First-principles data

Compound  Space group  Case  Functional  Remark  Result
In2Te  -  (110) film, about 12 Å thick, with Au for the outermost In  LDA  -  work function 4.54 eV
orthorhombic BaMgSi  Pnma  V_Mg⁰, 24 atoms per supercell, pure elements as reference  r2SCAN  -  formation energy 1.73 eV
monoclinic Hf2CoNi6  C2/m  -  PBEsol  -  longitudinal speed of sound in a polycrystal 5.358 km/s; transverse speed of sound in a polycrystal 2.793 km/s; elastic Debye temperature 403.4 K
Ni2AuIn  P6mm  (10-10) surface, 5.8 Å film  HSE06  doubtful: it includes the strain energy of another functional's geometry  surface energy 1.17 J/m²
La2Au3AgAl4  P-4m2  -  r2SCAN  -  lattice constant a 4.438 Å; lattice constant c 10.59 Å
monoclinic In2Al3P2As3  C2  (100) surface plane, 4.5 Å thick layer  vdW-DF  doubtful: it includes the strain energy of another functional's geometry  surface energy 1.02 J/m²
triclinic Al5InGa6O18  P1  -  r2SCAN  -  density 3.995 g/cm³; mean distance to the nearest neighbour 1.824 Å; lattice constant a 5.660 Å; lattice constant b 5.671 Å; lattice constant c 14.25 Å; mean distance from In to its 5 nearest neighbours 2.116 Å
monoclinic Y4SnSbSe2  P2/m  -  r2SCAN  -  bulk modulus 66 GPa